DFT results

compound & method & remark & result \\
\hline
rhombohedral SrZrN2(10-14) covered by cubic HfO2(110) & r²SCAN+rVV10 & - & separation work 2.03 J/m2; closest atomic contact across the interface 2.15 angstrom; dipole-induced potential shift at the interface 1.41 eV \\
Yb3Si5 contact to AlAs(001) & r²SCAN with HSE06 band edges & this method failed a lab check: a barrier's change between two contacts on one III–V crystal; this method failed a lab check: a barrier's change between two nitrides or other such compounds on Si or Ge & electron barrier height 0.24 eV; hole barrier height 1.75 eV \\
P-3m1 Pd3P2S8(0001) on R-3m Bi2Se3(0001) & r²SCAN+rVV10 & - & separation work 0.10 J/m2; closest atomic contact across the interface 3.58 angstrom; dipole-induced potential shift at the interface -0.07 eV \\
hexagonal LiNbO2(0001) covered by tetragonal ZrH2(101) & r²SCAN+rVV10 & this method failed a lab check: work of separation & separation work 0.73 J/m2 \\